Compound & Case & Method & Remark & std. dev. of formation energy over sites, q = +2 [eV] & std. dev. of formation energy over sites, q = 0 [eV] \\
\hline
two H atoms trapped in an O vacancy in low-density amorphous InGaZnO$_4$ (ρ = 5.53 g/cm³) & Fermi level at the CB minimum, reservoirs ½O$_2$ and ½H$_2$ & DD-PBE0 & a learned potential made the glass; not checked against measurements & 0.42 & 0.44 \\